[r2SCAN] Na2Ba2UO2S4 [P-1] (remark: without LO-TO splitting): highest Γ-point phonon frequency = 680 cm-1